DFT results

We ran r2SCAN on orthorhombic scandium zirconium nitride Sc3ZrN4 in No. 65 and found that its shear modulus μ is 175 GPa and its Young's modulus is 417 GPa.
When half-Heusler ZrCoSb in No. 216 (gap: G0W0, wavelength: 365, period: 100, width: 30, height: 150) is calculated with Meep, on r²SCAN with the gap of G0W0@r²SCAN, the WGP extinction ratio at 365 nm is 34.8 dB and the WGP transmission T (λ = 365 nm) is 65 %.
When orthorhombic CsGaOF2 in No. 57 is calculated with HSE06, the heat of formation is -2.53 eV per atom.
We ran r2SCAN on orthorhombic silver metagermanate in No. 19 and found that its net magnetic moment μ is 0.00 μB/atom.